Computed values

Task: estimate the detailed balance with unit sticking on r²SCAN+rVV10//rev-vdW-DF2 result for CoH(PF3)4 adsorbed on Si-terminated CoSi2(111) (remark: the same calculation in rev-vdW-DF2 missed its lab check on binding energies).
Answer: log10 k$_{des}$(200 °C) in s⁻¹ 11.7, log10 k$_{des}$(300 °C) in s⁻¹ 12.7 and log10 k$_{des}$(400 °C) in s⁻¹ 13.3

Q: What does binary-encounter-Bethe (BEB) theory on Hartree-Fock orbitals with an ωB97M-V threshold give for gaseous MoO2Cl2 (name: dichlorodioxomolybdenum) (remark: not checked against measurements; Hartree-Fock's electronic state may differ from DFT's)?
A: The electron collisional ionisation rate coefficient in a Maxwellian plasma with kT_e = 2 eV is 8.4e-17 m³/s, the electron collisional ionisation rate coefficient in a Maxwellian plasma with kT_e = 3 eV is 1.1e-15 m³/s, the electron collisional ionisation rate coefficient in a Maxwellian plasma with kT_e = 5 eV is 9.7e-15 m³/s and the electron collisional ionisation rate coefficient in a Maxwellian plasma with kT_e = 10 eV is 6.3e-14 m³/s.